Calculated properties

nickel monosilicide (Pmmn), r2SCAN-relaxed structure, a < b < c
functional: r2SCAN + Boltzmann transport with a constant mean free path
remark: not checked against measurements
orbital MR (B ⊥ I, Bλ = 100 T nm, three-axis average): 0.73 %
orbital MR (B ⊥ I, Bλ = 1000 T nm, three-axis average): 30 %
longitudinal orbital magnetoresistance Δρ/ρ at Bℓ = 100 T nm, averaged over three axes: 0.41 %
longitudinal orbital magnetoresistance Δρ/ρ at Bℓ = 1000 T nm, averaged over three axes: 13 %

a-SiOₓ with x = 1.5 and one extra Cu atom, +1 charge state, average over supercells
functional: r²SCAN
remark: not checked against measurements; the glass is a bond-switching model
effective migration barrier over 10 Å, measured from the lowest site: 0.82 eV

alpha-quartz silica, substitutional Zn on the Si site (ZnSi), charge -2, atom: Si with 4 O at 1.56 to 1.65 Å, 3.1 Å from the defect
functional: r2SCAN ΔSCF
remark: such values missed their lab check; the frozen core may make Si's shifts 10 to 20% too large
Si 2p binding energy shift with respect to the pristine bulk: -2.62 eV
initial-state component of the silicon 2p XPS chemical shift, referenced to the defect-free host: -2.54 eV
final-state contribution to the Si 2p core-level shift relative to the perfect crystal: -0.08 eV

InGaZnO$_{4}$ with an amorphous structure, Zn atom (bonded to 5 O at 2.04 to 2.20 Å), undefected host, quenched structure no. 5
functional: r2SCAN with semicore states
remark: such values missed their lab check; a learned potential made the glass
nuclear quadrupole coupling constant C_Q of ⁶⁷Zn: 11.0 MHz

adsorbed SiH$_{3}$CH$_{3}$ on Si-terminated CoSi$_{2}$(111)
functional: detailed balance with unit sticking on optB88-vdW//rev-vdW-DF2
remark: the same calculation in rev-vdW-DF2 missed its lab check on binding energies
log10 k$_{des}$(200 °C) in s⁻¹: 11.5
log10 k$_{des}$(300 °C) in s⁻¹: 11.9
log10 k$_{des}$(400 °C) in s⁻¹: 12.2

Ti$_{2}$AlC (P6$_{3}$/mmc), substitutional Co on the Al site (CoAl)
functional: optB86b-vdW on r2SCAN geometries
remark: not checked against measurements
Co impurity formation energy, referenced to bulk Co and bulk Al: 2.00 eV

aluminum nitride (P6$_{3}$mc), Mg substituting for Al at a c-type threading screw dislocation (TSD), b = [0001], line direction [0001], lowest-energy core found, one defect every 10.0 Å along the line
functional: HSE06 on r2SCAN geometries
remark: the same calculation in r2SCAN missed its lab check in Si
E$_{b}$ to the dislocation (E$_{b}$ > 0 attractive), E$_{F}$ − E$_{VBM}$ = 1.8 eV: 2.19 eV
E$_{b}$ to the dislocation (E$_{b}$ > 0 attractive), E$_{F}$ − E$_{VBM}$ = 3.94 eV: 1.91 eV

the gas-phase dissociation Ru(Me-amd)⁻ → Ru + Me-amd⁻, Me-amd: N,N'-dimethylacetamidinato
functional: ωB97M-V//ωB97X-D3(BJ)
remark: not checked against measurements; an atom's spin-orbit lowering may be too small
energy change on dissociation at 0 K: 1.74 eV

the aqueous cleavage of the Ge-O bond of Ge(OH)3-OGe(OH)3 (a cluster model of GeO2) by NH2OH (by its O), 3 further explicit waters, etchant at 1 mol/L, associative path
functional: B3LYP-D4/C-PCM
remark: this method missed its lab check
Gibbs free energy increase at 25 °C between the two points that define the ωB97M-V barrier: 42.4 kJ mol⁻¹

[VF$_{2}$(OH)(H$_{2}$O)$_{3}$]⁺ cation in water, doublet state, octahedral geometry
functional: B3LYP-D4/C-PCM with 12 explicit outer waters
mean V–F bond distance: 1.846 Å
average V–O(hydroxide) bond length: 1.705 Å
average vanadium–water bond length: 2.069 Å
hydrogen-bond number N$_{HB}$ (donor: solute, acceptor: outer waters): 7
no. of H-bonds accepted from outer H₂O: 1

hafnia, Hf PKA, monoclinic baddeleyite structure, axes a < b < c, β = 99°, bonded to 7 O, 192-atom cell at 0 K, kicked about 3° off [100], 33° from pointing at a bonded neighbour, on a line that passes 1.1 Å from the O atom 1.7 Å ahead, one trajectory after a recoil of 14.3 eV
functional: r2SCAN molecular dynamics
remark: may be off, as a trajectory didn't conserve energy well
elapsed time t at peak PE: 95.8 fs
recoil atom displacement at peak potential energy: 1.87 Å
minimum Hf–Hf distance reached in the cell: 2.76 Å
shortest Hf-O interatomic distance in the supercell during the trajectory: 1.74 Å
minimum O–O distance reached in the cell: 2.11 Å

gaseous Ru(CO)3⁺, doublet, cation of: tricarbonylruthenium
functional: ωB97X-D3(BJ)
q$_{Hirshfeld}$(Ru): 0.55 e
least positive net Hirshfeld charge on one coordinated CO: 0.11 e
most positive stockholder (Hirshfeld) charge on a single carbon monoxide ligand: 0.17 e
net Hirshfeld spin population at the Ru site: 0.98
Hirshfeld spin population on each CO ligand: 0.01